DFT results

| Crystal | Symmetry | System | Method | Remark | Result |
|---|---|---|---|---|---|
| Si_Al defect 2.7 Å beneath the Al-terminated (110) surface of γ-TiAl | - | (hkl) based on the 4-atom cell | RPBE on rescaled rev-vdW-DF2 geometries | the same calculation in rev-vdW-DF2 missed its lab check on pure metals | E_f(Si_Al) with respect to solid Si and Al -0.24 eV; ΔE_seg (this site minus the equivalent site at 5.5 Å depth) 0.05 eV |
| amorphous SiO2 surface with an OH density of 4.1 nm⁻² | - | reaction O-H* + MoO2Cl2 → O-MoO2Cl* + HCl at a full inhibitor layer of CF3COOH (bound by CF3COOH + OH* → C2O2F3* + H2O; 3.4 per nm²), less one molecule per cell,, 1.45 nm² supercell, gas pressure 10 Pa | transition-state theory on HSE06-D3(BJ)//r2SCAN+rVV10 | not checked against measurements; one patch of a glass that a learned potential made; the slab has a lower form; with estimated vibrations | E_a(from adsorbed state, 400 °C) in the Arrhenius rate law 0.96 eV; log10 k_fwd (k_fwd in s⁻¹, adsorbed reactant) at 400 °C 4.3; log k_b (base 10, backward reaction, s⁻¹) at 400 °C 8.5; log10 of the reactive sticking coefficient at 400 °C -7.5 |
| amorphous phase of In-Ga-Zn-O with 2:3:1 cation stoichiometry | - | O atom (bonded to 2 In and 2 Ga; to 2 In and 1 Ga without the defect; 3.32 Å from the defect) at an O vacancy holding one H (charge -1; as H on metal; the missing O was bonded to 2 In, 1 Ga and 1 Zn; nearest metals In at 1.5 Å, In at 1.8 Å, In at 2.6 Å, In at 2.8 Å and Ga at 3.4 Å) | r²SCAN | not checked against measurements; a learned potential made the glass; metals trap two of the electrons, and in HSE06 such forms are almost never as stable as charge +1; without the cell's charged background, about 0.2 eV higher per unit of positive charge; with the core hole its sign may differ | ΔE_B(O 1s, initial state) with respect to the pristine-film O average 0.15 eV; defect-induced initial-state shift in the O 1s binding energy of the same atom 0.23 eV |
| atomic aluminum adsorbed as a layer on Ir(211) | - | periodic surface cell of 1.09 square nanometres | optB88-vdW//rev-vdW-DF2 | not checked against measurements | adsorbate formation energy averaged over the layer, 16.4 nm⁻², taking Al(s) as the zero of energy for Al -1.11 eV |
| InGaZnO4 | P2/m | Li on Zn's site next to interstitial H, with its cations ordered, net spin 1 μB at charge +1 and 0 μB at charge 0 | HSE06 | such barriers missed their lab check, and real ones can be far lower | classical electron-capture energy barrier from the crossing of the configuration-coordinate curves, initial charge +1 0.53 eV |
| bare Ru(0001) | - | benzotriazole adsorbed, 1.01 nm² cell, gas at 10 Pa | transition-state theory on optB88-vdW//r2SCAN+rVV10 | not checked against measurements | lg θ_eq for molecular adsorption at 250 °C, with no reactions considered 0.0 |
| the gas-phase ion-pair formation e⁻ + Zn(SH)2 → Zn(SH)⁺ + SH⁻ + e⁻ | - | - | CCSD(T)//ωB97X-D3(BJ) | not checked against measurements | thermochemical threshold at 0 K 9.52 eV |
| substrate-free Hf0.5Zr0.5O2 film with a thickness of 8 cation layers, cut parallel to the (101) plane of the polar Pca21 crystal | - | P ∥ c, alternating Hf/Zr planes, 3 H2O(ads) per face and 1 H⁺ moved (P+ face → P− face) per 37 Å² | one-shot HSE06 on r2SCAN+rVV10 orbitals and geometries | not checked against measurements; some molecules are loosely bound and turn easily; sensitive to the arrangement of H; the k-mesh can miss a band edge | ionization energy I at the face with positive polarization charge 6.30 eV; ionisation potential at the negatively polarised face 6.71 eV; depth of the conduction band minimum below the vacuum level of the positive polar face 0.87 eV; E_vac − E_CBM at the negative polar face 1.29 eV; calculated energy gap (counting any surface states) 5.42 eV |
| gaseous SbPhCl2⁻ | - | doublet, anion of: dichloro(phenyl)antimony | ωB97X-D3(BJ) | - | stockholder (Hirshfeld) charge on Sb 0.21 e; Hirshfeld charge on the phenyl ligand -0.34 e; net charge on each Cl atom from Hirshfeld population analysis -0.43 e; Sb Hirshfeld spin population 0.81; Hirshfeld spin population on the phenyl ligand 0.10; Hirshfeld N_α − N_β for each Cl atom 0.05 |
| amorphous SiO2 with one OH group per six Si atoms (Si36O75H6 model) | - | reaction Si-OH + HCl → Si-Cl + H2O of one molecule with one Si-OH bond, at one 1.62 Å bond picked as typical, with the attacked Si bonded to 4 O, and the leaving O to 1 H and 1 Si at an angle of 114° to the bond, in the product | r2SCAN+rVV10 | the glass is a bond-switching model | interatomic distance from the attacked Si center to the Cl of the reacting molecule 2.04 angstrom |
| the gas-phase dissociation AlH3(OMe2)⁺ → AlH2(OMe2) + H⁺ | - | - | ωB97M-V//ωB97X-D3(BJ) | not checked against measurements | E_diss at 0 K 8.58 eV |
| amorphous In-Ga-Zn oxide (In:Ga:Zn = 4:1:1) | - | O atom (bonded to 3 In; 3.07 Å from the defect) at an O vacancy (charge 0; the missing O was bonded to 3 In and 1 Zn; nearest metals Zn at 1.9 Å, In at 2.0 Å, In at 2.1 Å, In at 2.3 Å and In at 3.7 Å) | LAK on r2SCAN geometries | such values missed their lab check; a learned potential made the glass; it may ionize in a larger cell; the sign means little, as η is near 1 | ¹⁷O quadrupolar coupling constant C_Q 2.06 MHz |
| N(CH3)3(ads) → CH3N(CH2)CH3(ads) + H(ads) on the Co(0001) surface | - | - | RPBE//rev-vdW-DF2 | not checked against measurements | ΔE_r (each adsorbed species calculated separately) 0.21 eV |
| the reaction SiF2I2* → SiFI2* + F* on Si-terminated hexagonal MoSi2(10-11) | - | - | harmonic transition-state theory on r2SCAN+rVV10//rev-vdW-DF2 | the same calculation in rev-vdW-DF2 missed its lab check on barriers; an adsorbate has partly split | log10(k_rev/s⁻¹) at 300 °C, per site at unit coverages -1.5 |
| the second transition state in the aqueous cleavage of the Si-Si bond of SiH-Si under the dimer of a nine-atom cage cut from Si(100) and capped with H (a cluster model of silicon) by HF | - | 3 further explicit waters, etchant at 1 mol/L, direct path with no adduct; at this point: 2 H transfers | B3LYP-D4/C-PCM | - | Si–Si(leaving group) distance 4.475 angstrom; absolute value of the imaginary frequency 568 cm⁻¹ |
| wurtzite GaN | P63mc | vacancy of Ga, charge -2, spin 1/2, about Cs symmetry, nucleus: Ga with 4 N at 1.92 to 1.96 Å, 1.92 Å from the atom with the most spin, mean of 2 alike | HSE06 | - | nuclear quadrupole coupling constant (NQCC) of gallium-69 14.1 MHz; EFG asymmetry parameter η 0.24; integrated spin magnetization in the atom's Voronoi volume -0.005 electrons; local s-channel spin population (PAW-sphere projection) -0.006 electrons; integrated p spin density inside the atomic PAW sphere -0.011 electrons; d-projected spin magnetization within the atom's PAW sphere 0.009 electrons |